CuAgAl2Se4 (Pc, #7), 2 + 2 superlattice / DFT-PBE / average distance from Cu to its 4 nearest neighbors: 2.478 Å / average distance from Ag to its 4 nearest neighbors: 2.633 Å